First-principles data

TASK on r2SCAN geometries gives GaSb (F-43m) with Te on 1.56% of the Sb sites (2.7×10²⁰ cm⁻³) (periodic array of neutral dopants, at the undoped r2SCAN+rVV10 lattice, no spin-orbit coupling) (remark: not checked against measurements; the sampled k-points may miss some valleys) an electron Fermi energy (EF − Ec) with the donors replaced by host atoms and their electrons compensated by jellium of 0.427 eV.